* Cr2Te2BrCl (#25): r²SCAN+rVV10 electrons per atom (filled shells, Cr 3d) 4.8, band centre from the Fermi level (filled shells, Cr 3d) -2.30 eV, electrons per atom (filled shells, Te 5s) 1.8, band centre from the Fermi level (filled shells, Te 5s) -11.19 eV, electrons per atom (filled shells, Te 5p) 4.4, band centre from the Fermi level (filled shells, Te 5p) -2.76 eV
* Ni2FeSe6 (#12): r²SCAN+rVV10 electrons per atom (filled shells, Ni 3d) 8.6, band centre from the Fermi level (filled shells, Ni 3d) -2.89 eV, electrons per atom (filled shells, Fe 3d) 6.5, band centre from the Fermi level (filled shells, Fe 3d) -3.06 eV, electrons per atom (filled shells, Se 4p) 4.4, band centre from the Fermi level (filled shells, Se 4p) -3.70 eV
* Sc5TiCu4 (#123): DFT (r2SCAN) electrons per atom (filled shells, Sc 3d) 1.9, band centre from the Fermi level (filled shells, Sc 3d) -1.67 eV, electrons per atom (filled shells, Ti 3d) 2.9, band centre from the Fermi level (filled shells, Ti 3d) -0.76 eV, electrons per atom (filled shells, Cu 3d) 9.7, band centre from the Fermi level (filled shells, Cu 3d) -3.35 eV
* AgCrHfSe4 (Imma): DFT (r2SCAN) electrons per atom (filled shells, Ag 4d) 9.8, band centre from the valence band top (filled shells, Ag 4d) -3.65 eV, electrons per atom (filled shells, Cr 3d) 4.7, band centre from the valence band top (filled shells, Cr 3d) -2.35 eV, electrons per atom (filled shells, Hf 5d) 2.5, electrons per atom (filled shells, Se 4p) 4.7
* CrMo2Te4Se2 (#160): r²SCAN+rVV10 electrons per atom (filled shells, Te 5p) 4.0, band centre from the Fermi level (filled shells, Te 5p) -3.02 eV, electrons per atom (filled shells, Se 4p) 4.4, band centre from the Fermi level (filled shells, Se 4p) -2.91 eV
* RuIrZnSn (F-43m): DFT (r2SCAN) electrons per atom (filled shells, Sn 5s) 1.3, band centre from the Fermi level (filled shells, Sn 5s) -8.81 eV, electrons per atom (filled shells, Sn 5p) 2.8, band centre from the Fermi level (filled shells, Sn 5p) -4.56 eV
* Ca2Ru2Ga2C (#12): DFT (r2SCAN) electrons per atom (filled shells, C 2p) 3.1, band centre from the Fermi level (filled shells, C 2p) -4.10 eV
* PuGa2 (#191): DFT (r2SCAN) electrons per atom (filled shells, Pu 6d) 2.5, band centre from the Fermi level (filled shells, Pu 6d) -3.21 eV, electrons per atom (filled shells, Pu 5f) 5.5, band centre from the Fermi level (filled shells, Pu 5f) -0.94 eV, electrons per atom (filled shells, Ga 4s) 0.9, band centre from the Fermi level (filled shells, Ga 4s) -6.74 eV
* K2Sb4O11 (#12): DFT (r2SCAN) electrons per atom (filled shells, K 3p) 6.0, band centre from the valence band top (filled shells, K 3p) -11.43 eV, electrons per atom (filled shells, Sb 5s) 0.7, band centre from the valence band top (filled shells, Sb 5s) -7.83 eV, electrons per atom (filled shells, Sb 5p) 1.1, band centre from the valence band top (filled shells, Sb 5p) -4.28 eV
* YCo4Sn12 (#204): DFT (r2SCAN) electrons per atom (filled shells, Y 4d) 2.2, band centre from the Fermi level (filled shells, Y 4d) -2.36 eV, electrons per atom (filled shells, Co 3d) 8.0, band centre from the Fermi level (filled shells, Co 3d) -1.67 eV, electrons per atom (filled shells, Sn 5s) 1.5, band centre from the Fermi level (filled shells, Sn 5s) -7.06 eV
* Cd(HSO4)2 (#14): r²SCAN+rVV10 electrons per atom (filled shells, O 2p) 4.9, band centre from the valence band top (filled shells, O 2p) -3.00 eV
* Ti7P4 (#12): DFT (r2SCAN) electrons per atom (filled shells, Ti 3d) 3.0, band centre from the Fermi level (filled shells, Ti 3d) -1.78 eV, electrons per atom (filled shells, P 3p) 3.9, band centre from the Fermi level (filled shells, P 3p) -4.12 eV
* TlPuS2 (P63/mmc): r²SCAN+rVV10 electrons per atom (filled shells, Tl 6s) 1.9, band centre from the valence band top (filled shells, Tl 6s) -5.22 eV, electrons per atom (filled shells, Tl 6p) 0.9, electrons per atom (filled shells, Pu 6d) 2.0, electrons per atom (filled shells, Pu 5f) 5.3, band centre from the valence band top (filled shells, Pu 5f) -1.02 eV
* RbTlCu2I4 (I222): r²SCAN+rVV10 electrons per atom (filled shells, Rb 4p) 6.0, band centre from the valence band top (filled shells, Rb 4p) -10.56 eV, electrons per atom (filled shells, Tl 6s) 2.0, band centre from the valence band top (filled shells, Tl 6s) -4.62 eV, electrons per atom (filled shells, Tl 6p) 1.0, electrons per atom (filled shells, Cu 3d) 9.8
* ScZrGa (#194): DFT (r2SCAN) electrons per atom (filled shells, Ga 4p) 2.7, band centre from the Fermi level (filled shells, Ga 4p) -1.90 eV
* Na2MnRuO6 (#14): r²SCAN+U electrons per atom (filled shells, Mn 3d) 4.8, band centre from the Fermi level (filled shells, Mn 3d) -4.60 eV, electrons per atom (filled shells, Ru 4d) 5.5, band centre from the Fermi level (filled shells, Ru 4d) -5.15 eV, electrons per atom (filled shells, O 2p) 4.9, band centre from the Fermi level (filled shells, O 2p) -3.22 eV